Calculated properties

formula  symmetry  case  method  remark  result  experiment
ScInO3  R-3  (0001) surface, 19.4 Å film  GGA-PBEsol  -  valence band maximum below the vacuum level 6.13 eV  -
HZO  P21, no. 4  (001) facet, film 5.2 angstroms in thickness  GGA-PBEsol  -  valence band maximum below the vacuum level 4.59 eV  -
aluminum arsenide  -  (110) facet, film 10.1 angstroms in thickness  RPBE  -  valence band maximum below the vacuum level 5.12 eV  AlAs (F-43m): ionisation energy 6 eV
hafnium mononitride  P63/mmc, no. 194  (10-10) facet, film 10.8 angstroms in thickness  PW91  doubtful: it includes the strain energy of another functional's geometry  surface energy γ 2.22 J m⁻²  -
InGaAl2N4  I-4, no. 82  -  HSE06@PBE  -  theoretical min. direct gap 3.103 eV  -
α-quartz germania  P3121, no. 152  (0001) facet, film 7.6 angstroms in thickness  revTPSS  -  conduction band minimum below the vacuum level 5.23 eV  -
GST124  R3m, no. 160  2D form, layer count 1  HSE  -  theoretical min. direct gap 0.751 eV  -
ScTeCl  -  silicon-on-scandium substitution in a sheet, +1% in-plane biaxial strain, 8.33% Si doping  GGA-PBE  -  net spin magnetic moment per cell 1 μB; maximum spin magnetic moment on a single atom 0.207 μB  -
MgCuAl2  Cmcm  Au substituting for Cu, 25% Au  r²SCAN  -  DOS within ~0.4 eV of E_F 0.258 states/eV per atom  -
Cs3Cd2PbF9  P-3m1  -  PW91  -  m_e* 0.53 m₀  -
Zn4S2SeTe  Pm, no. 6  -  r²SCAN  -  reciprocal of the direction-averaged inverse hole effective mass 0.330 m₀  -
β-Si3N4  P63/m  O substituting for N (site 1 of 2), 1 in 24  GGA-PBE  -  lattice parameter a 7.669 angstrom; c-axis length 2.942 angstrom; average bond length at the dopant site (3 nearest neighbors) 1.821 angstrom; volumetric strain based on volume per atom 0.694 %  -